At the r2SCAN+rVV10 on rescaled PBEsol geometries level, the open step along [11-2] on the Ti-ended (111) surface of TiN (titanium nitride) (Fm-3m, cubic) (unreconstructed, one layer high, from the vicinal (375) surface with terraces 7.4 Å wide, second lowest-energy edge termination in PBEsol at midway chemical potentials, whose least coordinated atom is Ti with 2 neighbours, stoichiometric) (remark: this method missed its lab check; run without spin, though a magnetic state lies lower; the unreconstructed terrace may be unstable against steps) shows a step formation energy per period of 705 meV and a step formation energy per length of 136.0 meV/Å. At the LAK on r2SCAN geometries level, an O atom (bonded to 2 Ga and 1 Zn; 3.04 Å from the defect) (the higher in coupling of 2 such) at an O vacancy with one H 2.9 Å away (charge -1; as H on metal; the missing O was bonded to 3 Ga; the metals nearest to the vacant site are Ga at 1.5 Å, Ga at 1.6 Å, Ga at 2.1 Å, Ga at 3.1 Å and Ga at 3.5 Å) in amorphous Ga-Zn oxide (Ga:Zn = 5:1) (remark: such values missed their lab check; a learned potential made the glass; metals trap two of the electrons) shows a quadrupole coupling C_Q of ¹⁷O of 5.52 MHz. According to r2SCAN+rVV10, the band of the Si-O stretch of O bonded to Ga and Si (one mode per cell) at the reacting site after the step O-H* + Si(OEt)4 → O-Si(OEt)3* + EtOH on a-InGaZnO4 surface at a coverage of 6.9 OH/nm² (1.2 nm² cell) (remark: one small patch, and a learned potential made the glass; the product may have lower forms) has a mean length of the stretching bonds of 1.601 Å, a Cartesian force constant between the bond's two atoms (along the bond) of 30.0 eV/Å² and a share of the named motion in the band of 78 %. According to LC-ωPBE-D3(BJ)/SMD//B3LYP-D4, the aqueous oxidation of the Si-Si bond of SiH(SiH3)2-SiH3 (a cluster model of silicon) by HO2⁻ (2 further explicit waters, etchant at 1 mol/L, multistep oxidation) (remark: this method missed its lab check; the change with temperature is unreliable) has a log10 of the Eyring rate per bond in s⁻¹ (80 °C, 1 mol/L of etchant) of -1.1. According to RPBE, NiAl (nickel monoaluminide) (Pm-3m, cubic) (under a constant hydrostatic pressure of 4 GPa, in shear on (110) along [001], other stresses relaxed, stress and strain counted from the hydrostatic state) (remark: past the first instability in r2SCAN) has a true shear stress (at 21% shear strain) of 16.1 GPa, a true shear stress (at 24.5% shear strain) of 16.3 GPa and a true shear stress (at 28% shear strain) of 15.9 GPa. According to HSE06 hybrid DFT, a nearest-neighbor S_Si–In_Si pair in silicon-I (charge 0, spin 1/2, about C3v symmetry, nucleus: Si with 4 Si at 2.35 to 2.36 Å, 5.86 Å from the atom with the most spin, mean of 3 alike) (remark: probably depends on the cell's size; the isotropic part lacks core polarization) has a principal ²⁹Si hyperfine value (smallest in size) of -16.0 MHz, a principal ²⁹Si hyperfine value (middle in size) of -16.1 MHz and a principal ²⁹Si hyperfine value (largest in size) of -17.0 MHz. At the HISS level, nitrogen on the oxygen site near the interface of a-HfO2 on a-InGa3Zn2O8 (0.6 Å into the amorphous InGa3Zn2O8 from interface 1) (remark: one site in one model; a metastable level in HSE06; the glass itself may hold the carrier; includes a wider rearrangement of the stack; an unsure charge correction; the same calculation in HSE06 missed its lab check) shows a transition level above valence band of amorphous InGa3Zn2O8 (+5/+4) of 3.14 eV. According to r2SCAN+rVV10, an O atom (bonded to Si and Ti of the surface) of reacted Co(CO)3(NO) (split into C3CoO3 (on Si and Ti), N (on Si and Ti) and O (on Si and Ti)) on bare TiSi2 (001) substrate (C54 phase) (coverage 0.64 per nm²) (remark: the thin slab distorts; the surface is metastable, as it has a lower form; other products may be lower) has a bond length O-Si (to the surface) of 1.67 Å, a bond length O-Ti (to the surface) of 1.86 Å and a height above the adsorbate-free surface's top heavy atom of 1.3 Å. According to optB86b-vdW on r2SCAN geometries, Cd_i diffusion in Ta2N (ditantalum nitride) (P-31m, trigonal) (remark: not checked against measurements) has a migration barrier (within the (001) plane) of 1.19 eV, a migration barrier (in all three dimensions) of 2.86 eV and a solution energy at the highest saddle (against bulk Cd) of 9.83 eV. According to r2SCAN+rVV10 on rescaled rev-vdW-DF2 geometries, a single Sc-for-Cu substitution 1.0 Å under the terminating Al plane of θ-CuAl2(001) (Sc relaxes off the site) (remark: the same calculation in rev-vdW-DF2 missed its lab check on pure metals; a whole plane shifted sideways, so it may depend on the slab's size; reference state: in this small cell a structure with slid planes lies lower) has a segregation energy (from the like site 3.5 Å deep, negative if this site is favored) of -1.25 eV. At the RPBE on r2SCAN geometries level, potassium diffusion via vacancies in Ti (titanium) (P6_3/mmc, hexagonal) (on Ti's site, paired with a vacancy of Ti) (remark: not checked against measurements; a structure wasn't relaxed in its final electronic state) shows a migration barrier (in all three dimensions) of 1.27 eV, a top of the highest hop in which the guest moves (above the lowest guest-vacancy pair) of 1.29 eV and a solute-vacancy binding energy (positive if they attract) of 1.12 eV. According to DD-PBE0 on HSE06 geometries, a nearest-neighbor Ca_Zr–C_O pair in monoclinic zirconia (charge -1, spin 1/2, on the O site with 3 Zr at a mean 2.09 Å, about C1 symmetry, nucleus: Zr with 6 O at 2.05 to 2.31 Å and 1 C at 2.25 Å, 2.25 Å from the atom with the most spin) (remark: the isotropic part is numerically unsure by about 3 MHz; the isotropic part lacks core polarization) has an isotropic ⁹¹Zr hyperfine coupling a of 10.8 MHz. According to r2SCAN meta-GGA, Si (Fd-3m) with Be on 1.56% of the Si sites (7.7×10²⁰ cm⁻³) (periodic array of neutral dopants, at the undoped r2SCAN lattice, no spin-orbit coupling) (remark: not checked against measurements) has a dopant scattering potential for holes (rms matrix element times cell volume, between states 0.58 Å⁻¹ apart and 0.29 eV from the band edge) of 100 eV Å³. According to r2SCAN meta-GGA, N migration by the interstitial mechanism in NbC (Fm-3m) (at the highest saddle for diffusion in three dimensions, N next to 4 C and 4 Nb) has a vibrational energy ħω of N in the fixed host (lower of two modes across the path) of 81 meV and a vibrational energy ħω of N in the fixed host (higher of two modes across the path) of 81 meV. According to PBEsol on r2SCAN+rVV10 geometries, a freestanding corundum-type Al2O3 (α phase, R-3c) nanosheet with (0001) faces and a thickness of 7 cation layers (indexed on a 4.8 × 4.8 × 13.0 Å cell, 2×2 cell, bare, doped with 1 Sc for Al per 78 Å² cell, dopants in the second cation layer) (remark: not checked against measurements) has a solution energy (taking up bixbyite Sc2O3 and giving off corundum) of 0.964 eV per Sc and a change on doping in the vacuum-level step (face near the dopants minus far face) of -0.10 eV. According to harmonic transition-state theory on rev-vdW-DF2, the reaction HCHO* → HCO* + H* on Al-terminated D023-ZrAl3(110) (remark: this method missed its lab check on barriers) has a log10 of the forward rate constant in s⁻¹ (200 °C) of 2.9, a log10 of the forward rate constant in s⁻¹ (300 °C) of 4.7, a log10 of the forward rate constant in s⁻¹ (400 °C) of 5.9, a log10 of the backward rate constant in s⁻¹ (300 °C, per site at unit coverages) of 7.4 and a log10 of the reaction probability per collision from the gas (300 °C) of 0.0.